Calculated properties

Crystal & Theory & Calculated E$_{g}$,dir − E$_{g}$ (G0W0+SOC) [eV] \\
\hline
fergusonite yttrium orthoniobate & G0W0@r²SCAN (with r²SCAN's spin-orbit coupling added) & 0.13 \\
sphalerite-type cadmium(II) telluride & G0W0@r²SCAN (with r²SCAN's spin-orbit coupling added) & 0.00 \\
scheelite hafnium germanate & G0W0@r²SCAN (with r²SCAN's spin-orbit coupling added) & 0.11 \\